Computed values

| Formula | Symmetry | Case | Theory | Energy relative to the unstrained structure [meV per atom] | Uniaxial normal stress (compression negative) [GPa] |
|---|---|---|---|---|---|
| InGa3O6 | R3 | +0.75% uniaxial strain along [0001] | PBEsol | 0.295 | 1.755 |